{"formula": "Si3N4(0001) (β phase, OH: 6.0 nm⁻², NH: 6.0 nm⁻²)", "case": "Hf atom (in C6H18HfN3; bonded to 3 N, and to O of the surface) of the adsorbed product of the step O-H* + Hf(NMe2)4 → O-Hf(NMe2)3* + HNMe2, at a coverage of 0.67/nm²", "xc": "r2SCAN+rVV10", "remark": "the surface is metastable, as it has a lower form; the product may have lower forms", "bond length Hf-N [Å]": 2.01, "bond length Hf-O (to the surface) [Å]": 2.03, "height above the adsorbate-free surface's top heavy atom [Å]": 2.0}
{"formula": "gaseous tetrakis(dimethylamido)hafnium (Hf(NMe2)4)", "case": "Hf atom (bonded to 4 N), isolated, in vacuum", "xc": "r2SCAN+rVV10", "bond length Hf-N [Å]": 2.03}